crystal  symmetry  system  theory  remark  result
MnFeB2  Amm2  -  r²SCAN  -  mean phonon frequency ⟨ω⟩ for Mn atoms 268 cm^-1; mean phonon frequency ⟨ω⟩ for Fe atoms 254 cm^-1; mean phonon frequency ⟨ω⟩ for B atoms 588 cm^-1
Ag₂P₂O₇  No. 15  -  r²SCAN  -  F_vib including zero-point energy at 50 K 84 meV atom⁻¹; F_vib including zero-point energy at 100 K 82 meV atom⁻¹; F_vib including zero-point energy at 200 K 71 meV atom⁻¹; F_vib including zero-point energy at 298 K 54 meV atom⁻¹; F_vib including zero-point energy at 600 K -31 meV atom⁻¹; F_vib including zero-point energy at 1000 K -196 meV atom⁻¹
CsSm2CuSe4  Cmcm  -  r2SCAN+rVV10 and r2SCAN  -  electron Fröhlich coupling constant 1.65; polaronic binding energy of a conduction electron 38 meV; e⁻ polaron eff. mass 0.84 m₀; Fröhlich polaron coupling constant for holes 1.70; E_b (hole polaron) 39 meV; polaron mass for holes 0.99 m₀
CuSr₂Te₂F₂  No. 115  -  r²SCAN  -  rms displacement of F along c at 298 K 0.151 Å; u_rms,⊥c(F, 298 K) 0.104 Å
BeCu₂GeS₄  No. 121  -  r²SCAN  -  largest longitudinal component of the piezoelectric stress tensor in any direction 0.08 C/m²; piezoelectric coefficient d_33 maximized over crystal orientation 0.7 pC/N; highest piezoelectric d constant for shear deformation 1.3 pC/N; abs(d_h) 0.0 pC/N; maximum longitudinal piezoelectric voltage coefficient 7.5 mV m/N; largest squared electromechanical coupling coefficient for thickness vibration 0.0 %
RuO3  P6322  -  r²SCAN  -  temperature coefficient of resistance (TCR) at 300 K 0.51 % per K; specific electrical resistance at 77 K 1.7 μΩ cm; 8 nm wire resistivity at 300 K along the best of three axes 38 μΩ cm; current-weighted electron mean free path at 300 K 7.1 nm; Drude momentum relaxation time at 300 K 22 fs; κ_el at 300 K from the Wiedemann–Franz relation 19 W/m·K
NaCl-type HfC  -  -  r2SCAN with spin–orbit coupling  The undoped crystal's own electrons and holes change the coefficient by 10 μV/K or more up to 10²¹ per cm³ at 300 K, up to 10²¹ at 600 K and up to 10²¹ at 900 K, and the second set's often at heavier doping and lower temperature too. Those values, of which some even have their sign reversed, hang on the overlap, and on giving electrons and holes the same relaxation time. r2SCAN can close a real gap. HSE06 gives these bands no gap  relaxation-time-normalized electrical conductivity of the undoped crystal at 300 K 240 ×10¹⁸ per Ω m s; relaxation-time-normalized electrical conductivity of the undoped crystal at 600 K 240 ×10¹⁸ per Ω m s; relaxation-time-normalized electrical conductivity of the undoped crystal at 900 K 250 ×10¹⁸ per Ω m s
parawollastonite (CaSiO₃)  No. 14  at a temperature of 600 K  r²SCAN  -  lattice thermal conductivity along the a axis within a single 100 nm grain 2.0 W/m·K; b-axis lattice thermal conductivity of a single 100 nm grain 3.1 W/m·K; grain-interior phonon thermal conductivity parallel to c at 100 nm grain size 1.8 W/m·K
Zn₄Se₃S  No. 215  electrons  r2SCAN with spin–orbit coupling  -  peak thermoelectric power factor per relaxation time at 300 K 1.5 ×10¹⁰ W/(m K² s); peak thermoelectric power factor per relaxation time at 600 K 4.1 ×10¹⁰ W/(m K² s); peak thermoelectric power factor per relaxation time at 900 K 7.4 ×10¹⁰ W/(m K² s)
La₄O₄Se₃  No. 38  at a temperature of 300 K  r²SCAN  -  heat-carrier mean free path (median) 25 nm; thermal-conductivity-weighted median phonon group velocity 2.3 km/s; median τ of heat-carrying phonons 11 ps
Ga₄NiEr  No. 63  -  r²SCAN  -  superconducting gap parameter Δ without local 4f moments 0.097 meV; London magnetic penetration depth with 4f moments neglected 49 nm; superconducting coherence length without 4f magnetic moments 1000 nm; electronic specific heat coefficient γ including electron-phonon enhancement 6.3 mJ/(K² mol of formula units); spin-summed density of states at the Fermi energy 0.31 per eV per atom; ω_p 4.9 eV
CaCu5-type Pt₅Sr  -  -  PBEsol with spin–orbit coupling  -  plasma frequency along the a axis 3.9 eV; plasma energy along the c axis 4.5 eV